r2SCAN run on Er3TlS [Pnma], (010) surface finished: surface energy = 1.2 J/m²
r2SCAN run on Ga4GeSb2Se [I-4], (112) surface (remark: may be polar) finished: surface energy = 0.7 J/m²
r²SCAN+rVV10 run on LiZn3Se4 [I-42m], (001) surface finished: surface energy = 0.4 J/m²
r²SCAN+rVV10 run on HfNi2Al5 [I4/mmm], (101) surface, nonmagnetic calculation finished: surface energy = 2.0 J/m²
r2SCAN run on LaPr3Al4O12 [R32], (11-20) surface finished: surface energy = 1.6 J/m²
r2SCAN run on B11 TiCu, (110) surface finished: surface energy = 2.0 J/m²
r²SCAN+rVV10 run on Sr2AlSbO6 [I4/m], (211) surface (remark: may be polar) finished: surface energy = 1.8 J/m²
r2SCAN run on GdCo2Ge2 [I4/mmm], (105) surface finished: surface energy = 1.4 J/m²
r²SCAN+rVV10 run on Tl2ZnSnS4 [I-42m], (100) surface finished: surface energy = 0.3 J/m²
r²SCAN+rVV10 run on Cs2AgNdBr6 [Fm-3m], (110) surface finished: surface energy = 0.3 J/m²
r2SCAN run on Y4RuCd [F-43m], (331) surface finished: surface energy = 1.1 J/m²
r2SCAN run on Y2Se [Cmcm], (131) surface finished: surface energy = 0.9 J/m²
r2SCAN run on MgHf3N4 [C2/m], (101) surface finished: surface energy = 1.6 J/m²
r2SCAN run on Co4Pd3 [I4/mmm], (001) surface finished: surface energy = 1.6 J/m²
r2SCAN run on TiMoB2 [Amm2], (013) surface finished: surface energy = 3.6 J/m²
r2SCAN run on Dy2MgTiO6 [P2_1/c], (11-3) surface finished: surface energy = 1.5 J/m²
r²SCAN+rVV10 run on InGa3As4 [P-43m], (110) surface finished: surface energy = 0.8 J/m²
r2SCAN run on GaVO4 [Cmcm], (010) surface finished: surface energy = 0.6 J/m²
r2SCAN run on low-temperature Ni3Sn2, (122) surface, nonmagnetic calculation finished: surface energy = 1.5 J/m²
r2SCAN run on HfCuSiAs [P4/nmm], (102) surface finished: surface energy = 1.4 J/m²
r2SCAN run on Hf2SiAs3 [P-4m2], (001) surface finished: surface energy = 0.9 J/m²
r²SCAN+rVV10 run on Hg3BeTe4 [I-42m], (110) surface finished: surface energy = 0.3 J/m²
r2SCAN run on pyrochlore Cd2Ta2O7, (111) surface finished: surface energy = 1.4 J/m²
r²SCAN+D4 run on Cu2SiSe3 [P31], (01-13) surface (remark: may be polar) finished: surface energy = 0.6 J/m²